Computed values

We ran r²SCAN on Sc2Si [P4/nmm] and found that its minimum scandium–silicon bond distance d_min is 2.79 Å. We ran r2SCAN+SOC on Cs2AuBrF8 [Immm] and found that its spin-splitting energy ΔE (VB) is 0.00 meV, its VB spin-splitting coefficient α is 0.00 eV Å, its magnitude of the conduction-band spin splitting is 0.00 meV and its conduction-band spin-splitting coefficient α is 0.00 eV Å. When VRh6Pd [P4/mmm] is calculated with r²SCAN, the DOS(EF) is 0.95 per eV per atom. We ran r2SCAN+rVV10 on CsCrP2Se2S5 [C2] and found that its AFM ordering temperature (TN) is 6.2 K, its MFA critical temperature Tc is 18 K, its paramagnetic Curie temperature θp is -25 K, its spin wave (SW) bandwidth WSW is 3.8 meV and its maximum spin wave speed c_max is 2.8 km/s.